First-principles data

| compound | space group | case | measured | method | remark | theoretical band gap [eV] |
|---|---|---|---|---|---|---|
| Mn2Ba3O5 | Immm, orthorhombic | - | - | hybrid DFT (HSE06) | not the ground state | 0.00 |
| ZnRbSbI6 | P312, trigonal | - | - | SCAN+rVV10 | - | 2.47 |
| GeS2 | I-42d, tetragonal | - | GeS2 (amorphous): optical gap = 3.15 eV | DFT (r2SCAN) | - | 2.97 |
| Co4MoTa | F-43m, cubic | in the unit cell of HfMoCo4 | - | PBEsol+SOC | - | 0.00 |
| Al2SrSi2O8 | P-3, trigonal | - | - | hybrid DFT (HSE06) | - | 6.75 |
| Ni2InSn | P63/mmc | - | - | hybrid DFT (HSE06) | - | 0.00 |
| NbHfN2 | P-3m1, trigonal | - | - | hybrid DFT (HSE06) | - | 0.00 |
| SnMg3SrN4 | Cm, monoclinic | +1.5% (001) biaxial strain | - | evGW@r2SCAN | - | 2.52 |
| LaK2CsI6 | R3, rhombohedral | - | - | DD-PBE0+SOC | - | 5.91 |
| cubic BaF2 | - | - | band gap = 10.5 eV | GW (G₀W₀@r2SCAN) | - | 9.83 |
| PbSrN2 | I-42d, tetragonal | - | - | DD-PBE0 | - | 1.13 |
| Bi2O2S | Pnnm, orthorhombic | under uniaxial strain of +1% in the [001] direction | - | LDA (VWN) | - | 0.81 |